Calculated properties

## ZrHfCN in R3m
DFT (PBEsol) results
atomic volume: 12.1 Å³ per atom

## Ga3InAs2SbP in Pm
HSE06 hybrid DFT results
atomic volume: 25.1 Å³ per atom